compound & case & method & remark & segregation energy from a substitutional site in bulk Ru (negative if bound) (most stable site) [eV] \\
\hline
niobium at the (11-21)[1-100] symmetric tilt grain boundary in hcp ruthenium & areal solute density 1/0.84 nm⁻² & RPBE & the same calculation in r2SCAN missed its lab check & -0.32 \\